Calculated properties

[PET-OMat-S (machine-learned potential)] CrNi8 (space group I4/mmm) (remark: without LO-TO splitting): highest-frequency Γ mode without LO–TO splitting = 278 cm^-1
[MACE-MPA-0 (machine-learned potential)] Hf2Cr2AlC3 (space group P6_3/mmc) (remark: without LO-TO splitting): highest-frequency Γ mode without LO–TO splitting = 581 cm^-1
[LDA] CaMgGe (space group P-62m) (remark: without LO-TO splitting): highest-frequency Γ mode without LO–TO splitting = 292 cm^-1
[optB88-vdW] GeCO4 (space group I-4) (remark: without LO-TO splitting): highest-frequency Γ mode without LO–TO splitting = 951 cm^-1
[PBEsol] TiTaMoCo (space group Imm2) (remark: without LO-TO splitting): highest-frequency Γ mode without LO–TO splitting = 282 cm^-1
[PBEsol] CaN6 (space group P2_1/m) (remark: without LO-TO splitting): highest-frequency Γ mode without LO–TO splitting = 2311 cm^-1
[HISS] Lu2SnSe (space group R-3m) (remark: without LO-TO splitting): highest-frequency Γ mode without LO–TO splitting = 172 cm^-1
[PBEsol] LiScPb2O6 (space group R3) (remark: without LO-TO splitting): highest-frequency Γ mode without LO–TO splitting = 570 cm^-1
[PBEsol] Zn2SSe (space group P-4m2) (remark: without LO-TO splitting): highest-frequency Γ mode without LO–TO splitting = 286 cm^-1
[PET-OMAD-S (machine-learned potential)] GaB5N3As3 (space group Cm) (remark: without LO-TO splitting): highest-frequency Γ mode without LO–TO splitting = 1362 cm^-1
[r²SCAN] La3O (space group P6322) (remark: without LO-TO splitting): highest-frequency Γ mode without LO–TO splitting = 256 cm^-1
[PBEsol0] AgNa2Cl3 (space group P-3m1) (remark: without LO-TO splitting): highest-frequency Γ mode without LO–TO splitting = 239 cm^-1
[LDA] bromoform (CHBr3) (space group P63), at 3 GPa (remark: without LO-TO splitting): highest-frequency Γ mode without LO–TO splitting = 3129 cm^-1
[r²SCAN] Ge3Si (space group P2_1/m), +1% biaxial strain in the (001) plane (remark: without LO-TO splitting): highest-frequency Γ mode without LO–TO splitting = 463 cm^-1
[MACE-MPA-0 (machine-learned potential)] TlNaZn3O4 (space group Cm) (remark: without LO-TO splitting): highest-frequency Γ mode without LO–TO splitting = 516 cm^-1
[PBEsol] Mn4Co3Pd (space group P4/mmm) (remark: without LO-TO splitting): highest-frequency Γ mode without LO–TO splitting = 317 cm^-1